Calculated properties

gaseous InMe2(NiPr2), name: (diisopropylamido)dimethylindium
functional: binary-encounter-Bethe (BEB) theory on G0W0 levels//ωB97X-D3(BJ)
remark: not checked against measurements
energy of the electron-impact ionisation cross-section maximum: 72 eV

gaseous InMe(OAc), name: (acetato)(methyl)indium
functional: binary-encounter-Bethe (BEB) theory on G0W0 levels//ωB97X-D3(BJ)
remark: not checked against measurements
energy of the electron-impact ionisation cross-section maximum: 82 eV

gaseous In(OEt), name: ethoxoindium
functional: binary-encounter-Bethe (BEB) theory on G0W0 levels//ωB97X-D3(BJ)
remark: not checked against measurements
energy of the electron-impact ionisation cross-section maximum: 78 eV

gaseous GeCl2(NEtMe), name: dichloro(ethylmethylamido)germanium
functional: binary-encounter-Bethe (BEB) theory on G0W0 levels//ωB97X-D3(BJ)
remark: not checked against measurements
energy of the electron-impact ionisation cross-section maximum: 70 eV

gaseous Mg(NMe2)2, name: bis(dimethylamido)magnesium
functional: binary-encounter-Bethe (BEB) theory on G0W0 levels//ωB97X-D3(BJ)
remark: not checked against measurements
energy of the electron-impact ionisation cross-section maximum: 70 eV

gaseous BH3(OH2), name: aquatrihydridoboron
functional: binary-encounter-Bethe (BEB) theory on G0W0 levels//ωB97X-D3(BJ)
remark: not checked against measurements
energy of the electron-impact ionisation cross-section maximum: 73 eV

gaseous SO2Cl, name: chlorodioxosulfur
functional: binary-encounter-Bethe (BEB) theory on G0W0 levels//ωB97X-D3(BJ)
remark: not checked against measurements
energy of the electron-impact ionisation cross-section maximum: 86 eV

gaseous ZnH(iPr), name: hydrido(isopropyl)zinc
functional: binary-encounter-Bethe (BEB) theory on G0W0 levels//ωB97X-D3(BJ)
remark: not checked against measurements
energy of the electron-impact ionisation cross-section maximum: 76 eV

gaseous SeMe(OSiMe3), name: methyl(trimethylsiloxo)selenium
functional: binary-encounter-Bethe (BEB) theory on Hartree-Fock orbitals with an ωB97M-V threshold
remark: not checked against measurements
energy of the electron-impact ionisation cross-section maximum: 72 eV

gaseous InMe(OH), name: hydroxo(methyl)indium
functional: binary-encounter-Bethe (BEB) theory on G0W0 levels//ωB97X-D3(BJ)
remark: not checked against measurements
energy of the electron-impact ionisation cross-section maximum: 78 eV

gaseous Se(NH2)(NEt2), name: amido(diethylamido)selenium
functional: binary-encounter-Bethe (BEB) theory on Hartree-Fock orbitals with an ωB97M-V threshold
remark: not checked against measurements
energy of the electron-impact ionisation cross-section maximum: 74 eV

gaseous Te(NEtMe)2, name: bis(ethylmethylamido)tellurium
functional: binary-encounter-Bethe (BEB) theory on Hartree-Fock orbitals with an ωB97M-V threshold
remark: not checked against measurements
energy of the electron-impact ionisation cross-section maximum: 72 eV

gaseous AlMe2(NH2), name: amidodimethylaluminium
functional: binary-encounter-Bethe (BEB) theory on G0W0 levels//ωB97X-D3(BJ)
remark: not checked against measurements
energy of the electron-impact ionisation cross-section maximum: 68 eV

gaseous InPhCl2, name: dichloro(phenyl)indium
functional: binary-encounter-Bethe (BEB) theory on G0W0 levels//ωB97X-D3(BJ)
remark: not checked against measurements
energy of the electron-impact ionisation cross-section maximum: 72 eV

gaseous C2F5Br, name: bromopentafluoroethane
functional: binary-encounter-Bethe (BEB) theory on G0W0 levels//ωB97X-D3(BJ)
remark: not checked against measurements
energy of the electron-impact ionisation cross-section maximum: 102 eV

gaseous PO2I, name: iododioxophosphorus
functional: binary-encounter-Bethe (BEB) theory on G0W0 levels//ωB97X-D3(BJ)
remark: not checked against measurements
energy of the electron-impact ionisation cross-section maximum: 76 eV

gaseous AlPhCl2, name: dichloro(phenyl)aluminium
functional: binary-encounter-Bethe (BEB) theory on G0W0 levels//ωB97X-D3(BJ)
remark: not checked against measurements
energy of the electron-impact ionisation cross-section maximum: 69 eV

gaseous Si(OMe)3(acac), name: (acetylacetonato)trimethoxysilane
functional: binary-encounter-Bethe (BEB) theory on Hartree-Fock orbitals with an ωB97M-V threshold
remark: not checked against measurements
energy of the electron-impact ionisation cross-section maximum: 85 eV

gaseous SbCl2(NiPr2), name: dichloro(diisopropylamido)antimony
functional: binary-encounter-Bethe (BEB) theory on G0W0 levels//ωB97X-D3(BJ)
remark: not checked against measurements
energy of the electron-impact ionisation cross-section maximum: 70 eV

gaseous B(NH2), name: amidoboron
functional: binary-encounter-Bethe (BEB) theory on G0W0 levels//ωB97X-D3(BJ)
remark: not checked against measurements
energy of the electron-impact ionisation cross-section maximum: 69 eV

gaseous InMe2(NSi2H6), name: (disilylamido)dimethylindium
functional: binary-encounter-Bethe (BEB) theory on G0W0 levels//ωB97X-D3(BJ)
remark: not checked against measurements
energy of the electron-impact ionisation cross-section maximum: 68 eV

gaseous Zn(NCO), name: (isocyanato)zinc
functional: binary-encounter-Bethe (BEB) theory on G0W0 levels//ωB97X-D3(BJ)
remark: not checked against measurements
energy of the electron-impact ionisation cross-section maximum: 93 eV

gaseous Bi(SH)2, name: bis(sulfanyl)bismuth
functional: binary-encounter-Bethe (BEB) theory on G0W0 levels//ωB97X-D3(BJ)
remark: not checked against measurements
energy of the electron-impact ionisation cross-section maximum: 54 eV

gaseous AlH2(OSiH3), name: dihydrido(siloxo)aluminium
functional: binary-encounter-Bethe (BEB) theory on G0W0 levels//ωB97X-D3(BJ)
remark: not checked against measurements
energy of the electron-impact ionisation cross-section maximum: 68 eV